Calculations on Hf5VSi4 (P4/m, tetragonal) with r2SCAN yield a Hf 5d PDOS at EF (states/eV/Hf atom) of 0.50, a V 3d PDOS at EF (states/eV/V atom) of 0.80 and a Si 3p PDOS at EF (states/eV/Si atom) of 0.063.
Calculations on Mg4In2Sn3 (P-1, triclinic) with r2SCAN yield an interband ε2 at 3 eV of 8.7 and an interband ε2 at 5 eV of 1.7.